Computed values

crystal	theory	remark	result
glassy La27.9Si9.2Mg4.6O45.5N12.8	r2SCAN with HSE06's shift	a learned potential made the glass	calculated E_g (Tauc) 3.60 eV; n at 633 nm 2.090
glassy GeSe9	r2SCAN with HSE06's shift	a learned potential made the glass; this method failed a lab check: Tauc gap, between like materials	calculated E_g (Tauc) 1.58 eV
glassy Si25.8Al12.1O46.5N15.5	r2SCAN with HSE06's shift	a learned potential made the glass	calculated E_g (Tauc) 5.77 eV; n at 633 nm 1.669
glassy La22.8Hf18.6O32.8N25.8	r2SCAN with HSE06's shift	a learned potential made the glass	calculated E_g (Tauc) 3.20 eV; n at 633 nm 2.345